Simulation summary

At the DFT-r2SCAN level, monoclinic BaLaMgSbO<sub>6</sub>(010) surface [Pc] shows a surface energy of 1.34 J/m2.

At the DFT-r2SCAN level, a (0001)-oriented surface of aluminum titanium oxide (AlTiO3) [R32, No. 155] shows a surface energy of 1.40 J/m2.